Simulation summary

BeZn3S4 (space group P-43m, #215)
functional: r²SCAN shifted to the HSE06 gap
photon energy at which the direct absorption coefficient reaches 10 μm⁻¹: 4.98 eV
absorption coefficient at 589 nm from direct transitions: 0.00 per μm
photovoltaic efficiency limit of a 0.5 μm film from direct optical transitions: 0.0 %

ErNaCs2Br6 (space group Fm-3m, #225)
functional: r²SCAN+rVV10 shifted to the HSE06 gap
photon energy at which the direct absorption coefficient reaches 10 μm⁻¹: 5.98 eV
absorption coefficient at 589 nm from direct transitions: 0.00 per μm
photovoltaic efficiency limit of a 0.5 μm film from direct optical transitions: 0.0 %